According to DFT-r2SCAN, Sr₄Mg₃Ag (P4/mmm, tetragonal) has a permittivity at 633 nm (ε1) of -1.1 and a permittivity at 633 nm (ε2) of 10. At the DFT-r2SCAN level, SrAl₃ (Pmmn, orthorhombic) shows a permittivity at 633 nm (ε1) of -2.3 and a permittivity at 633 nm (ε2) of 26. According to DFT-r2SCAN, Ta₄ZnSi (I422, tetragonal) has a permittivity at 633 nm (ε1) of 6.6 and a permittivity at 633 nm (ε2) of 22. According to DFT-r2SCAN, NbIr₃ (P6₃/mmc, hexagonal) has a permittivity at 633 nm (ε1) of 20 and a permittivity at 633 nm (ε2) of 30. At the DFT-r2SCAN level, Y₃AgGa₂ (P-3m1, trigonal) shows a permittivity at 633 nm (ε1) of 2.3 and a permittivity at 633 nm (ε2) of 22. At the DFT-r2SCAN level, Zr₃Au₂Zn₉ (Immm, orthorhombic) shows a permittivity at 633 nm (ε1) of -3.4 and a permittivity at 633 nm (ε2) of 20. At the DFT-r2SCAN level, LiY₆In₅ (Cmmm, orthorhombic) shows a permittivity at 633 nm (ε1) of -0.03 and a permittivity at 633 nm (ε2) of 24. According to DFT-r2SCAN, indium (In) (I4₁/acd, tetragonal) has a permittivity at 633 nm (ε1) of -36 and a permittivity at 633 nm (ε2) of 16. According to DFT-r2SCAN, hexagonal Laves phase YOs₂ has a permittivity at 633 nm (ε1) of -3.8 and a permittivity at 633 nm (ε2) of 36. At the DFT-r2SCAN level, Sr2Ni2As2N (C2/m) shows a permittivity at 633 nm (ε1) of -2.7 and a permittivity at 633 nm (ε2) of 5.9. At the DFT-r2SCAN level, Sc₄SbPTe₂ (P2/m, monoclinic) shows a permittivity at 633 nm (ε1) of 6.0 and a permittivity at 633 nm (ε2) of 9.8. According to DFT-r2SCAN, LaCu2SbAs (P4/nmm) has a permittivity at 633 nm (ε1) of 7.3 and a permittivity at 633 nm (ε2) of 21.